DFT results

Al on the Ga site (Al_Ga) in indium gallium zinc oxide [R3m] was studied in DD-RSH-CAM (remark: not converged with the cell's size; a charge may not be stable; the carriers may be the host's own), where its zero-phonon line for electron capture in charge state +1 equals 3.26 eV, its lattice relaxation energy for electron capture by the +1 charge state equals 1.31 eV, its mean phonon energy ħω for electron capture at q = +1 equals 59 meV, its Huang–Rhys factor S (lower bound, electron capture, q = +1) equals 22.0, its classical nonradiative multiphonon (NMP) barrier for electron capture in charge state +1 equals 0.73 eV and its emission peak energy for radiative electron capture in charge state +1 equals 1.95 eV. An O atom (in CO; bonded to C) of reacted Cr(CO)6 (split into C5CrO5 (on Al and Ru) and CO (on Al and Ru)) on pristine RuAl (110) facet (coverage = 1.00/nm2) was studied in r2SCAN ΔSCF on r2SCAN+rVV10 geometries (remark: not checked against measurements; other products may be lower), where its O 1s XPS chemical shift referenced to O bonded to C in the free Cr(CO)₆ molecule after addition of the adsorbate-free surface's work function equals -4.45 eV, its O 1s BE shift, initial-state part (adsorbate-free surface WF added, reference: O bonded to C in gas-phase Cr(CO)₆) equals -1.33 eV and its final-state component ΔE_final of the O 1s shift from O bonded to C in Cr(CO)₆ gas, after addition of the work function of the surface without adsorbate equals -3.12 eV. Within LDA, sphalerite-type Al₀.₇₅Sc₀.₂₅N with B occupying 8.33% of the cation sublattice (σ = 0, single SQS configuration, Al₃₂Sc₁₂B₄N₄₈) (remark: not checked against measurements) is found to have an a-axis length of 4.415 angstrom. Within transition-state theory on optB88-vdW//r2SCAN+rVV10, the reaction O-H* + Mo(NMe2)4 → O-Mo(NMe2)3* + HNMe2 (Mo(NMe2)4 = tetrakis(dimethylamido)molybdenum) at a full inhibitor layer of (dimethylamino)trimethylsilane (bound by SiMe3(NMe2) + H* → SiC3H9* + C2H7N; 2.8 per nm²), less one molecule per cell, on a-SiO₂ slab with 4.1 surface OH per nm² (1.45 nm² surface unit cell, gas-phase pressure of 10 Pa) (remark: not checked against measurements; from a constrained structure, not a true saddle; its electronic state is in doubt; one patch of a glass that a learned potential made; the slab has a lower form; with estimated vibrations) is found to have a log₁₀ of the net reaction rate per surface site (s⁻¹) at 150 °C, side reactions ignored of -6.1, a log₁₀ of the net reaction rate per surface site (s⁻¹) at 250 °C, side reactions ignored of -5.9 and a log₁₀ of the net reaction rate per surface site (s⁻¹) at 350 °C, side reactions ignored of -5.7.